First-principles data

dissociation of SiI₂N(C(CH₃)(NCH₃))(CH₃)* into Me-amd* and SiI₂* on the Si-terminated (011) surface of MnP-type RhSi (axes b < a < c), Me-amd: N,N'-dimethylacetamidinate by harmonic transition-state theory on rev-vdW-DF2 (remark: this method missed its lab check on barriers) → log10 of the forward rate constant in s⁻¹ (200 °C) 6.3, log10 of the forward rate constant in s⁻¹ (300 °C) 7.4, log10 of the forward rate constant in s⁻¹ (400 °C) 8.1, log10 of the backward rate constant in s⁻¹ (300 °C, per site at unit coverages) 4.6
wurtzite Al₀.₇₅Sc₀.₂₅N:C,O (4.17% C and 4.17% O on an anion-site basis), 0 GPa, Al₃₆Sc₁₂C₂N₄₄O₂ quasirandom supercell, single configuration, one polar domain by r2SCAN meta-GGA (remark: the same calculation in r2SCAN+rVV10 missed its lab check) → piezoelectric constant d33 16.1 pm/V, piezoelectric constant d31 -5.7 pm/V, piezoelectric constant d15 -2.2 pm/V, piezoelectric constant d33,f of a clamped film (along c) 10.13 pm/V
(Gd, Nb):ZrO₂, antipolar orthorhombic Pbca, Gd/(all cations) = 6.25%, Nb/(all cations) = 6.25%, cell and ions relaxed to zero stress, single Zr₂₈Gd₂Nb₂O₆₄ SQS cell by DFT-LDA (remark: not checked against measurements) → shortest edge of the pseudocubic cell 5.000 Å, middle edge of the pseudocubic cell 5.043 Å, longest edge of the pseudocubic cell 5.216 Å
gas-phase reaction AsMe2F → AsMe2 + F by PBE0-D3(BJ) → bond dissociation enthalpy at 298 K 441.0 kJ/mol, reaction entropy at 298 K and 1 bar 136 J/(mol K)
copper (No. 225), B-O interstitial pair, 108-atom host supercell by RPBE on rescaled r2SCAN geometries (remark: not checked against measurements; the lone B has another site of nearly the same energy) → binding energy (of the most stable configuration found, positive if they attract) 0.410 eV
BH₂N(C(CH₃)(NCH₃))(CH₃)* → BHN(C(CH₃)(NCH₃))(CH₃)* + H* on the Rh(111) surface by optB88-vdW//rev-vdW-DF2 (remark: not checked against measurements) → reaction energy (each species adsorbed separately) -0.13 eV
one Cu adatom on free-standing monolayer 1H-MoS₂ with a pore made by emptying the three S columns around one ring by r2SCAN+rVV10 (remark: this method missed its lab check) → binding energy (at its deepest site, against the free atom, positive if bound) 3.98 eV, energy relative to the free atom (at the transition state for passing through) -2.70 eV, energy relative to bulk Cu (at its deepest site) 0.16 eV, energy relative to bulk Cu (at the transition state for passing through) 1.43 eV, energy relative to an adatom on the pristine sheet (at its deepest site) -2.20 eV, energy relative to an adatom on the pristine sheet (at the transition state for passing through) -0.92 eV
a-Si₃N₄ with 4.3 NH₂/nm² and 4.3 NH/nm², tricarbonyl(trimethylenemethane)ruthenium adsorbed on a full inhibitor layer of benzenethiol (bound by PhSH + NH2* → C6H5S* + NH3; 3.4 per nm²), 1.16 nm² supercell by ωB97M-V//r2SCAN+rVV10 (remark: not checked against measurements; one patch of a glass that a learned potential made; the slab has a lower form) → molecular adsorption energy (negative if bound) -0.58 eV